Calculated properties

At the DFT-HSE06 level, a Ta-on-Zr substitution (TaZr) in ferroelectric orthorhombic O2Zr (remark: this method missed its lab check on levels) shows a zero phonon line (hole capture at charge 0) of 4.70 eV, a relaxation energy (hole capture at charge 0) of 0.94 eV, a mean phonon energy (hole capture at charge 0) of 78 meV, a lower bound on the Huang Rhys factor (hole capture at charge 0) of 12.0, a classical barrier to nonradiative capture (hole capture at charge 0) of 3.76 eV and an emission peak if radiative (hole capture at charge 0) of 3.76 eV.

At the DFT-HSE06 level, interstitial P in HfZrO4 [Cmmm] (remark: a lower state may be missing; a charge may not be stable; this method missed its lab check on levels) shows a zero phonon line (hole capture at charge -4) of 4.80 eV, a relaxation energy (hole capture at charge -4) of 0.65 eV, a mean phonon energy (hole capture at charge -4) of 64 meV, a lower bound on the Huang Rhys factor (hole capture at charge -4) of 10.2, a classical barrier to nonradiative capture (hole capture at charge -4) of 6.66 eV and an emission peak if radiative (hole capture at charge -4) of 4.15 eV.

At the r2SCAN with HSE06 band edges level, a Re-on-Si substitution (ReSi) in α-N4Si3 (at the 6c position, 4 × N at ⟨d⟩ = 1.74 Å) shows a zero phonon line (electron capture at charge +1) of 3.52 eV, a relaxation energy (electron capture at charge +1) of 0.59 eV, a mean phonon energy (electron capture at charge +1) of 98 meV, a lower bound on the Huang Rhys factor (electron capture at charge +1) of 6.1, a classical barrier to nonradiative capture (electron capture at charge +1) of 3.62 eV and an emission width at 300 K (electron capture at charge +1) of 0.58 eV.